Simulation summary

compound  space group  system  theory  remark  result  measured
1T-titanium disulfide  -  -  HSE06 hybrid DFT  -  calculated widest DOS gap near the Fermi level EF 0.610 eV; calculated energy separation between the highest filled and lowest empty states 0.610 eV  band gap 0.3 eV (CdI2 type, single crystal)
Ti₂As (001)  Pnma  t_film = 8.1 Å  HSE06 hybrid DFT  -  calculated band gap Eg 0.00 eV  -
Ti₄Cu₂Al₃Pt  Amm2  -  DFT (PBEsol)  -  density of states N(E) averaged over approximately EF ± 0.4 eV 0.872 states/eV per atom; electron spin polarization in an energy window around EF -0.67 %; largest atomic spin magnetic moment 0.312 μ_B; E_mix (ref. Ti₂CuAl₂ and Ti₂CuPt₂, both I4mm) -26.36 meV atom⁻¹  -
ordered In₀.₈Al₀.₂N  I4̄m2  -  MACE-MPA-0 (machine-learned potential)  -  lowest q = 0 optical phonon frequency ν_opt (minus sign if imaginary) 79.42 cm⁻¹  -
cubic Mo₄GaS₈  -  -  HSE06 hybrid DFT  -  electron spin polarization in an energy window around EF -68.84 %; largest atomic spin magnetic moment 0.197 μ_B  -
elpasolite K₂NaCrF₆ (110)  -  t_film = 11.7 Å  PBEsol+DMFT  -  largest paramagnetic-state d-shell local moment at long times 2.924 μ_B; largest instantaneous d-shell magnetic moment 3.008 μ_B  -
Hf₂Fe₁₂P₇  P6̄  tantalum incorporated on the hafnium sublattice (18-fold site), 1 out of 4  DFT (PBEsol)  -  density of states N(E) averaged over approximately EF ± 0.4 eV 0.762 states/eV per atom; electron spin polarization in an energy window around EF 5.03 %; M_tot per cell 2.512 μ_B; largest atomic spin magnetic moment 0.724 μ_B  -
ordered InP₀.₂As₀.₈  Imm2  -  r2SCAN meta-GGA  doubtful: the gap is so narrow that the bands may be inverted  harmonic mean of the directional hole effective masses 0.060 m₀  -